DFT results

## wurtzite GaN (space group P6<sub>3</sub>mc, hexagonal), fluorine interstitial neighboring a fluorine interstitial, q = -2
DFT (r2SCAN) results
⟨q<sub>Bader</sub>⟩ over 2 Ga atoms at 2.9 Å from the defect centre: 1.63 e
⟨q<sub>Bader</sub>⟩ over 2 Ga atoms at 3.3 Å from the defect centre: 1.67 e
⟨q<sub>Bader</sub>⟩ over 2 N atoms at 3.5 Å from the defect centre: -1.59 e
Bader effective charge of an individual N atom at a distance of 4.0 Å from the defect center: -1.63 e
Bader effective charge of an individual Ga atom at a distance of 4.1 Å from the defect center: 1.67 e
⟨q<sub>Bader</sub>⟩ over 2 N atoms at 4.5 Å from the defect centre: -1.64 e

## a-InGaZnO<sub>4</sub> with OH coverage of 6.9 nm⁻², surface Ga atom (bonded to 4 O, and to Cl of the adsorbate; 2.0 Å below the adsorbate-free surface's top heavy atom) beside reacted SiCl4 (split into Cl3Si (on O) and Cl (on Ga)), adsorbate coverage of 0.86 per nm²
r²SCAN on r²SCAN+rVV10 geometries results
remark: one small patch, and a learned potential made the glass; the surface is metastable, as it has a lower form; other products may be lower
Bader atomic charge q(Ga) in the electronic ground state: 1.88 e
net Bader charge of the core-ionized gallium atom, core-hole charge included: 2.25 e